DFT results

When neutral interstitial Ar in Li3As (lithium arsenide) [P63/mmc] (24-atom cell) is calculated with r²SCAN, the largest shift of a host atom is 0.503 Å.